Computed values

Formula & Symmetry & Method & Remark & Maximum zone-center phonon frequency (no LO-TO splitting) [1/cm] \\
\hline
rhombohedral Ni2TlS3 & R-3m, No. 166 & r²SCAN+rVV10 & without LO-TO splitting & 380 \\
tetragonal BiOCl & P4/nmm, No. 129 & r²SCAN+rVV10 & without LO-TO splitting & 487 \\
GeSO4 & Pnma & HSE06 & without LO-TO splitting & 1211 \\
monoclinic LaBr4O4Cl & Pc, No. 7 & r²SCAN+rVV10 & without LO-TO splitting & 793 \\
orthorhombic BeKF3 & Pnma, No. 62 & r²SCAN+rVV10 & without LO-TO splitting & 954 \\
trigonal Zr2NaN3 & P-3m1, No. 164 & r²SCAN & without LO-TO splitting & 629 \\
tetragonal AuCsF4 & I-4m2, No. 119 & r²SCAN & without LO-TO splitting & 590 \\
α-Na3PO4 & - & r²SCAN & without LO-TO splitting & 1099 \\
rhombohedral Pd2TlS3 & R-3m, No. 166 & r²SCAN & without LO-TO splitting & 320 \\
monoclinic CuAgTl2S2 & P2_1/c, No. 14 & r²SCAN & without LO-TO splitting & 387 \\
Sr(SCN)2 & C2/c & r²SCAN & without LO-TO splitting & 2091 \\
rhombohedral AcCa2AsO6 & R3, No. 146 & PBEsol & without LO-TO splitting & 708 \\